| compound | space group | case | functional | remark | result |
|---|---|---|---|---|---|
| monoclinic Co4HfSi4Zr | C2/m | +3.6% shear strain between [001] and [010] | PBEsol | - | density of electronic states g(E) within roughly 0.2 eV on either side of the Fermi level 0.555 states/eV per atom |
| hexagonal tantalum mononitride | P63mc | - | PBEsol | - | density of electronic states g(E) within roughly 0.2 eV on either side of the Fermi level 0.212 states/eV per atom; mean carrier speed at the Fermi energy 3.214 10⁵ m/s |
| rhombohedral CNTaZr | R3m | - | LAK | - | density of electronic states g(E) within roughly 0.2 eV on either side of the Fermi level 0.298 states/eV per atom; mean carrier speed at the Fermi energy 7.338 10⁵ m/s |
| SnGe5Si2 | P3m1 | -1.5% uniaxial strain along [0001], other dimensions held | r2SCAN+D3(BJ) | - | density of electronic states g(E) within roughly 0.2 eV on either side of the Fermi level 0.056 states/eV per atom; strain energy 2.909 meV atom⁻¹; longitudinal stress in uniaxial tension (+) or compression (−) -2.681 GPa |
| orthorhombic HfN3Zr2 | Immm | - | PBEsol | - | density of electronic states g(E) within roughly 0.2 eV on either side of the Fermi level 0.316 states/eV per atom |
| tetragonal HfN2Zr | P4/mmm | - | r2SCAN | - | density of electronic states g(E) within roughly 0.2 eV on either side of the Fermi level 0.309 states/eV per atom; mean carrier speed at the Fermi energy 10.14 10⁵ m/s |
| fcc antimony | - | - | PBE | - | density of electronic states g(E) within roughly 0.2 eV on either side of the Fermi level 0.721 states/eV per atom; mean carrier speed at the Fermi energy 13.39 10⁵ m/s |
| Li2NbOsO6 | R3 | -2.4% biaxial strain in the (0001) plane, other dimensions held | PBEsol | - | density of electronic states g(E) within roughly 0.2 eV on either side of the Fermi level 0.531 states/eV per atom; spin polarisation of the electronic states near the Fermi level 28.50 %; maximum local spin moment 0.702 Bohr magnetons |
| hexagonal O2P2VY2 | P-6m2 | at 2.5 GPa | r2SCAN | doubtful | density of electronic states g(E) within roughly 0.2 eV on either side of the Fermi level 0.183 states/eV per atom |
| monoclinic PtTe4V | P2/m | -2% biaxial strain in the (001) plane | LDA | - | density of electronic states g(E) within roughly 0.2 eV on either side of the Fermi level 0.610 states/eV per atom; spin polarisation of the electronic states near the Fermi level 46.43 %; maximum local spin moment 1.569 Bohr magnetons |
| rhombohedral HfMo3WZr | R3m | +3% biaxial strain in the (0001) plane, other dimensions held | PBEsol | - | density of electronic states g(E) within roughly 0.2 eV on either side of the Fermi level 0.532 states/eV per atom; strain energy 43.76 meV atom⁻¹; average in-plane normal stress (+ tensile, − compressive) 12.29 GPa |
| hexagonal Si2TiW | P-6m2 | - | SCAN | - | density of electronic states g(E) within roughly 0.2 eV on either side of the Fermi level 0.395 states/eV per atom; mean carrier speed at the Fermi energy 4.774 10⁵ m/s |